{"compound": "clean Mo(110)", "system": "surface Mo atom (bonded to 10 Mo, and to Al of the adsorbate; level with the adsorbate-free surface's top heavy atom; one of 2 alike) beside reacted AlMeCl2 (split into CH3Al (on Mo) and 2 × Cl (on Mo)), areal coverage of 0.89 per square nanometer", "method": "r2SCAN on r2SCAN+rVV10 geometries", "remark": "other products may be lower", "Q_Bader of Mo (ground state) [e]": -0.37, "final-state Bader charge of Mo, including the core-hole charge [e]": -0.83, "full span of initial-state Mo 3d5/2 XPS shifts within the set of like atoms (highest − lowest) [eV]": 0.22}
{"compound": "amorphous indium zinc oxide with an atomic In:Zn ratio of 1:2", "system": "mean spectrum of 8 random O atoms, defect-free, melt-quenched sample 7, broadened by 1 eV, energy scale aligned to the experimental peak of ZnO", "method": "r2SCAN with half a core hole", "remark": "not checked against measurements; a learned potential made the glass", "σ_peak (O K-edge absorption, 1st of 2 peaks) [Mb]": 0.98, "cross section at the 2nd of 2 maxima in the O K-edge NEXAFS [Mb]": 0.99}
{"compound": "CoSi (cobalt monosilicide)", "space_group": "P213", "system": "B20 structure, relaxed shear on (001) along [010]", "method": "r2SCAN meta-GGA", "volumetric strain at a shear strain of 16.4% [%]": 1.1, "volumetric strain at a shear strain of 17.5% [%]": 1.3, "volumetric strain at a shear strain of 21% [%]": 1.5}
{"compound": "interstitial O near the a-Al2O3/a-InGaZn4O7 interface", "system": "4.4 Å into the amorphous Al2O3 from interface 1, bonded to 3 Al at charge +2, bonded to 4 Al at charge -2, Fermi level at the VBM of amorphous InGaZn4O7, against O2 molecules", "method": "HISS", "remark": "one site in one model; the defect moves or rebonds away from this site; not checked against measurements", "E_f (q = 0) [eV]": 0.82}
{"compound": "In-Ga-Zn oxide (amorphous, 1:2:1 metal atomic ratio)", "system": "In atom (bonded to 5 O; 3.00 Å from the defect) at interstitial H (charge -1; as a hydroxyl; nearest metals Ga at 2.5 Å, Ga at 2.5 Å, Ga at 2.8 Å, In at 2.8 Å and In at 3.0 Å)", "method": "HSE06 on r2SCAN geometries", "remark": "such values missed their lab check, which had only other elements; a learned potential made the glass; it may ionize in a larger cell; metals trap two of the electrons, and in HSE06 such forms are almost never as stable as charge +1; includes a lasting rearrangement of the glass", "QCC C_Q for In-115 [MHz]": 237}
{"compound": "reaction Ir(cyclo[CCHCHCHCH])* → Ir* + cyclo[CCHCHCHCH]* on Si-terminated IrSi(011) (axes b < a < c) precovered with 15.3 Si per nm²", "system": "1.57 nm² surface supercell", "method": "optB88-vdW//rev-vdW-DF2", "remark": "the same calculation in rev-vdW-DF2 missed its lab check on clean surfaces' barriers; an adsorbed state may be short-lived; the saddle has no imaginary mode on a rigid slab; the layer is metastable", "activation barrier relative to the adsorbed reactant [eV]": 1.07}
{"compound": "GaN:Pb (P63mc, [Pb] = 2.7×10²¹ cm⁻³, 6.25% of Ga sites)", "system": "neutral dopants in a periodic supercell, undoped r2SCAN lattice parameters, without SOC", "method": "LAK on r2SCAN geometries", "remark": "not checked against measurements; its carriers are neither clearly free nor bound", "host-core-aligned shift of the valence band maximum (VBM) with doping [eV]": 0.033, "valence-band-edge spectral weight after doping [%]": 84, "atom-projected weight of Pb at the valence band edge EV [%]": 3.0, "valence band edge spin splitting (minority minus majority) [eV]": 0.114}
{"compound": "sapphire (aluminum(III) oxide)", "system": "Mg_Al-N_O associate, charge +3, C1 symmetry, local vibrational mode: the 2nd highest of 2, an asymmetric O-N-O stretch", "method": "PBEsol at r2SCAN's lattice", "remark": "its lab check passed, but had no case like this", "harmonic vibrational frequency [cm^-1]": 968}
{"compound": "an extra F atom in amorphous Al60Ti40", "system": "mean over cells", "method": "r2SCAN meta-GGA", "remark": "not checked against measurements; a learned potential made the glass", "ΔZPE of the solution energy at the ground-state site, from gas-phase F2 [eV]": 0.03}
{"compound": "Zn2SnO4 (P4122) with 12.5% of the Zn sites occupied by Ce (3.1×10²¹ cm⁻³)", "system": "neutral periodic dopants (4 O neighbours), undoped r2SCAN lattice", "method": "r2SCAN meta-GGA", "remark": "not checked against measurements", "change in the Fermi level's height above the CBM on including SOC (rigid bands of the undoped host filled with as many electrons) [eV]": -0.001}
{"compound": "amorphous Ga-Zn oxide (Ga:Zn = 2:1)", "system": "O atom (bonded to 2 Ga and 1 Zn; 3.82 Å from the defect) at an O vacancy holding one H (charge -1; as H on metal; the missing O was bonded to 3 Ga; nearest metals Ga at 1.7 Å, Ga at 1.8 Å, Ga at 2.2 Å, Zn at 2.9 Å and Ga at 3.1 Å)", "method": "HSE06 on r2SCAN geometries", "remark": "such values missed their lab check; a learned potential made the glass; metals trap two of the electrons", "¹⁷O quadrupolar coupling constant C_Q [MHz]": 5.45}
{"compound": "In-Ga-Zn oxide (amorphous, 1:4:1 metal atomic ratio)", "system": "O atom (bonded to 3 In and 1 Ga; 2.66 Å from the defect) at interstitial H (charge -1; as H on metal; nearest metals Ga at 1.6 Å, Ga at 1.6 Å, Ga at 2.5 Å, Ga at 3.1 Å and Ga at 3.3 Å)", "method": "r2SCAN meta-GGA", "remark": "not checked against measurements; a learned potential made the glass; usually not the lowest form at this charge; includes a lasting rearrangement of the glass; without the cell's charged background, about 0.2 eV higher per unit of positive charge; with the core hole its sign may differ", "O 1s BE shift (initial state only) vs. mean O BE of the defect-free film [eV]": -0.08, "change in the atom's initial-state O 1s binding energy on introducing the defect [eV]": -0.02}
{"compound": "gaseous ReI5", "system": "name: rhenium pentaiodide", "method": "binary-encounter-Bethe (BEB) theory on G0W0 levels//ωB97X-D3(BJ)", "remark": "not checked against measurements", "total electron-impact ionization cross section at 10 eV [Å²]": 1.56, "total electron-impact ionization cross section at 12 eV [Å²]": 5.27, "total electron-impact ionization cross section at 15 eV [Å²]": 12.2, "total electron-impact ionization cross section at 20 eV [Å²]": 20.8, "total electron-impact ionization cross section at 30 eV [Å²]": 30.3, "total electron-impact ionization cross section at 50 eV [Å²]": 34.9}
{"compound": "amorphous indium gallium oxide with an atomic In:Ga ratio of 1:2", "system": "O atom (of those within 4 Å) whose 1s level changes most at interstitial H (charge -1)", "method": "LAK on r2SCAN geometries", "remark": "such values missed their lab check; a learned potential made the glass; some sites include a lasting rearrangement of the glass; most sites probably have a lower form", "mean magnitude of the ¹⁷O quadrupolar coupling constant C_Q over 32 sites [MHz]": 4.10, "minimum magnitude of the ¹⁷O quadrupolar coupling constant C_Q over 32 sites [MHz]": 1.57, "maximum absolute nuclear quadrupole coupling constant C_Q of oxygen-17 among 32 sites [MHz]": 5.94, "standard deviation (1σ) of the magnitude of the ¹⁷O quadrupolar coupling constant C_Q over 32 sites [MHz]": 1.33, "mean magnitude of the nuclear quadrupole coupling constant C_Q of ¹⁷O over the 3 sites bonded to 3 Ga [MHz]": 5.12, "mean magnitude of the ¹⁷O quadrupolar coupling constant C_Q over the 6 sites coordinated by 2 In and 1 Ga [MHz]": 4.66}
{"compound": "interstitial O near the interface of amorphous HfO2 on amorphous InGaZnO4", "system": "1.6 Å into the amorphous InGaZnO4 from interface 1, bonded to 1 In + 1 O + 1 Zn at charge 0, bonded to 1 Hf + 1 In + 1 Zn at charge -2", "method": "HISS", "remark": "one site in one model; shallow levels aren't counted; includes a wider rearrangement of the stack", "thermodynamically stable charge state with EF at the valence band maximum of amorphous InGaZnO4 [e]": 0.00, "charge state of lowest formation energy at the conduction band minimum of amorphous InGaZnO4 [e]": -2}
{"compound": "an extra Br atom in amorphous TiSi", "system": "in one cell, at the highest saddle of the easiest endless path, with nearby atoms Ti 2.43, Si 2.53, Ti 2.64, Si 2.68, Ti 2.79, Ti 2.80, Ti 2.82 Å away, without zero-point energy", "method": "PBEsol on rescaled r2SCAN geometries", "remark": "not checked against measurements; a site's energy may be too low, if the glass itself settled; a most stable site has a host atom moved to another place, and a lower one may have been missed; for H in metallic glasses such barriers are mostly above the measured ones; a learned potential made the glass", "Ea for diffusion [eV]": 3.03}
{"compound": "S solute at the Σ13 (510)/[001] symmetrical tilt grain boundary of fcc Cu", "system": "most stable interstitial site that displaces no host atom, one solute atom per 0.98 nm²", "method": "r2SCAN meta-GGA", "remark": "this method missed its lab check", "segregation energy ΔE_seg from a bulk Cu substitutional site (negative if bound) [eV]": -0.83}
{"compound": "WSi2 (tungsten silicide)", "space_group": "I4/mmm", "system": "silicon-on-tungsten-site plus tungsten monovacancy pair", "method": "GGA-PBEsol", "remark": "the same calculation in r2SCAN missed its lab check on diffusion in compounds; a lower path may exist", "in-plane migration energy Em (⊥ c) [eV]": 4.67, "Em (⊥ c) from the lowest metastable minimum on the path [eV]": 4.48, "migration energy Em (∥ c) [eV]": 6.81}
{"compound": "SiHI2 adsorbed on Si-terminated Mo3Si(110) precovered with 8.9 Cl per nm²", "system": "1.35 nm² cell", "method": "optB88-vdW//rev-vdW-DF2", "remark": "the same calculation in rev-vdW-DF2 missed its lab check on clean surfaces; the surface itself rearranges", "formation energy E_f with respect to gaseous HI, SiH4 and H2 [eV]": -0.87}
{"compound": "(Y, Al) co-substituted perovskite SrTiO3 (2 Y on Sr sites and 2 Al on Ti sites per 8 formula units)", "system": "one SQS realization, zero-stress geometry, s.g. P1, a ≤ b ≤ c in pseudocubic notation", "method": "DFT-LDA", "remark": "the same calculation in r2SCAN+rVV10 missed its lab check; the cell is polar, so this may be a frozen ferroelectric's response; omits the quantum motion that keeps real SrTiO3 non-polar", "relative contribution of the soft mode to the lattice dielectric constant along a": 0.13}
{"compound": "an O vacancy near the interface of amorphous HfO2 on amorphous SiO2 (model 2)", "system": "0.6 Å into the amorphous SiO2 from interface 1, total charge 0, reaction: the O vacancy + H2 → 2 H on its cations", "method": "HSE06 + transition-state theory with a kT/h prefactor", "remark": "one path at one site in one model; the bonds that change differ from those named; not checked against measurements", "log10 of the ZPE-corrected forward rate constant in s⁻¹ at 125 °C": -15.3, "log10 of the ZPE-corrected forward rate constant in s⁻¹ at 400 °C": -3.5, "log10 k_−1 (k_−1 in s⁻¹, reverse step, ZPE-corrected) at 125 °C": -18.5, "log10 k_−1 (k_−1 in s⁻¹, reverse step, ZPE-corrected) at 400 °C": -5.5}
{"compound": "BN", "space_group": "F-43m", "system": "C on N's site next to S on N's site, charge 0, Cs symmetry, atom: the defect's C, with 4 B as neighbours", "method": "RPBE at r2SCAN's lattice", "Einstein wavenumber ν̃_E in the stiffest direction with the remaining atoms held fixed [cm^-1]": 1024}
{"compound": "In-Ga-Zn oxide (amorphous, 4:1:1 metal atomic ratio)", "system": "O atom (bonded to 4 In at 2.15 to 2.18 Å), defect-free, melt-quenched sample 6", "method": "HSE06 on r2SCAN geometries", "remark": "such values missed their lab check; a learned potential made the glass", "¹⁷O quadrupolar coupling constant C_Q [MHz]": 2.46}
{"compound": "amorphous indium zinc oxide with an atomic In:Zn ratio of 1:5", "system": "O atom (bonded to 3 Zn; 2.60 Å from the defect) at interstitial H (charge -1; as H on metal; nearest metals Zn at 1.7 Å, Zn at 1.7 Å, Zn at 2.9 Å, Zn at 3.1 Å and Zn at 3.2 Å)", "method": "LAK on r2SCAN geometries", "remark": "such values missed their lab check; a learned potential made the glass; usually not the lowest form at this charge", "¹⁷O quadrupolar coupling constant C_Q [MHz]": 4.22}
{"compound": "reaction Zr(CH3O)(MeCp)2(CH2)* → Zr(CH3O)(MeCp)2* + CH2* on Si-terminated ZrSi2(021) (axes c < a < b)", "method": "RPBE//rev-vdW-DF2", "activation barrier relative to the adsorbed reactant [eV]": 0.92}
{"compound": "polar orthorhombic (Pca21) Hf0.5Zr0.5O2 with Sc on 12.5% of the cation sites and compensating vacancies on 3.12% of the O sites", "system": "polar-phase (111) in-plane lattice, ε∥ = 0%, this phase in its lowest-energy epitaxial orientation, single quasirandom Hf14Zr14Sc4O62 supercell", "method": "GGA-PBEsol", "remark": "not checked against measurements", "pseudocubic short-axis length [Å]": 5.041, "pseudocubic lattice parameter bpc, with apc ≤ bpc ≤ cpc [Å]": 5.083, "long-axis lattice parameter of the pseudocubic cell [Å]": 5.206}
{"compound": "WC", "space_group": "P-6m2", "system": "Ar migration by the interstitial mechanism, at rest Ar takes a site of C and pushes that atom out, in the slowest direction, nearly isotropic", "method": "PBEsol + harmonic transition-state theory on rescaled r2SCAN geometries and vibrations", "remark": "not checked against measurements; the small cell strains the interstitial, raising its energy; the small cell strains the saddle, raising its energy; most of the impurity would be trapped at vacancies, so a measured diffusivity would be lower", "log₁₀[D(100 °C)/(m² s⁻¹)]": -48.5, "log₁₀[D(400 °C)/(m² s⁻¹)]": -29.8, "log₁₀[D(800 °C)/(m² s⁻¹)]": -21.1, "activation energy for diffusion from the Arrhenius slope at 400 °C [eV]": 3.11, "log₁₀[D₀/(m² s⁻¹)] at 400 °C": -6.5}
{"compound": "clean Ti(0001)", "system": "etch step CH3Cl(g) → CH3 (on 3 Ti) + Cl (on 3 Ti) (CH3Cl breaking its C-Cl bond), surface unit cell of 1.19 nm²", "method": "rev-vdW-DF2//r2SCAN+rVV10", "remark": "not checked against measurements; its electronic state is in doubt; r2SCAN+rVV10's magnetism here may be an artefact", "adsorption energy of the reactant in the initial state, negative when bound [eV]": -0.62, "reaction energy relative to the separated reactants [eV]": -4.23}
{"compound": "C", "space_group": "Fd-3m", "system": "Cr on C's site, net spin 2 μB at charge 0 and 1 μB at charge -1", "method": "DD-r2SCAN", "remark": "such values missed their lab check", "0 K emission peak width (FWHM) for capture of a CBM electron by the 0 charge state [eV]": 0.12, "emission FWHM at 0 K for hole capture in charge state -1 [eV]": 0.12}
{"compound": "hydroxylated m-HfO2(-111), OH_t = 2.3 nm⁻² and OH_br = 2.3 nm⁻² (t = terminal, br = bridging)", "system": "reaction O-H* + VOCl3 → O-VOCl2* + HCl (first ligand exchange), surface cell area 1.31 nm²", "method": "RPBE//r2SCAN+rVV10", "remark": "not checked against measurements", "ΔE_ads before reaction (negative if bound) [eV]": -0.01, "ΔE_rxn from the separated reactants to the separated products [eV]": 0.36, "best-site reaction energy including product desorption, from separated reactants to separated products (best of the sites found) [eV]": -0.50}
{"compound": "clean InP(110) surface", "system": "surface In atom (bonded to 3 P, and to N of the adsorbate; 0.4 Å below the adsorbate-free surface's top heavy atom) beside the adsorbed product of the step Ti(NMe2)4 → Ti(NMe2)3* + NMe2*, areal coverage of 0.68 per square nanometer", "method": "r2SCAN+rVV10", "remark": "the product may have lower forms", "d_min(In–P) [Å]": 2.53, "longest In–P bond length [Å]": 2.57, "r(In_surf–N_ads) [Å]": 2.42}
{"compound": "rock-salt magnesium monoxide", "system": "Pd_Mg center, net spin moment: 2 μB for charge 0, 1 μB for charge -1", "method": "r2SCAN meta-GGA", "remark": "such barriers missed their lab check, and real ones can be far lower", "Eb (Marcus), electron capture, q = 0 [eV]": 0.10, "classical hole capture barrier at charge -1 from the configuration coordinate diagram [eV]": 1.33, "Marcus-theory energy barrier to hole capture, initial charge -1 [eV]": 1.10}